orthorhombic Pd₁₄CuGa in Amm2; r²SCAN; gallium 4p occupation number per atom 2.1; Ga 4p-band center vs. EF (occupied states) -3.92 eV
tetragonal Sr₄Sb₂N in I4/mmm; r2SCAN+rVV10; cell volume per atom 30.9 Å3/atom
Eu2Sc2Ge2O in I4/mmm; r²SCAN; E_f -1.63 eV atom⁻¹
huntite (CaMg₃(CO₃)₄); HSE06; calculated smallest direct gap 7.05 eV; calculated band gap with SOC 7.03 eV
CaCdI4 in C2/m; r2SCAN+rVV10; electron effective mass along a direction 6° from [001] 0.40 m_e; effective electron mass in the b direction 0.55 m_e; me* at 6° from the (100) plane normal 2.1 m_e
monoclinic Na₄AlV₃O₈ in C2/m; HSE06; calculated electronic band gap 2.65 eV
tetragonal ScCrRh₄In₂ in P4/mmm; r²SCAN; scandium 3d occupation number per atom 1.8; Sc 3d-band center vs. EF (occupied states) -2.64 eV; chromium 3d occupation number per atom 4.8; Cr 3d-band center vs. EF (occupied states) -1.85 eV; rhodium 4d occupation number per atom 8.4; Rh 4d-band center vs. EF (occupied states) -2.53 eV
hexagonal Zr₄C₂BiSb in P-6m2; r²SCAN; real permittivity ε′ at 633 nm -2.3; imaginary dielectric function ε2(633 nm) 15
monoclinic W₂CoP₃ in C2/m; r²SCAN; density of states at the Fermi level 0.42 per eV per atom
monoclinic manganese tris(metaphosphate) in Cc; r2SCAN+U; bulk elastic modulus 53 GPa
tetragonal CaAgRhF₆ in P4₂nm; r²SCAN; Ag-site Vzz -2.45 ×10²¹ V/m²; EFG asymmetry parameter η at the Ag site 0.82; Ca-site Vzz 1.61 ×10²¹ V/m²; EFG asymmetry parameter η at the Ca site 0.13; magnitude of CQ(Ca) 1.59 MHz; frequency of the uppermost Ca NQR line 0.340 MHz
monoclinic Ba₂Ca₃Pt₂ in C2/m; r²SCAN; ⟨V_Bader⟩(Ba) 36.2 Å³; ⟨V_Bader⟩(Ca) 23.7 Å³; ⟨V_Bader⟩(Pt) 47.8 Å³